First-principles data

crystal & space group & method & total-energy difference E − E_Pmmm [meV atom⁻¹] \\
\hline
β1-Cu3Al & Fm-3m & EAM (force field) & 60.21 \\